K4ZnCrSe4 in Cmme by DFT-PBE => volume 30.6 A^3/atom
Ga2Te3 in Cc, No. 9 by DFT-PBE => volume 33.0 A^3/atom
LiMg2CoH4 in I-42m by DFT-PBE => volume 9.2 A^3/atom
LaMnGe in P4/nmm, No. 129 by DFT-r2SCAN => volume 22.9 A^3/atom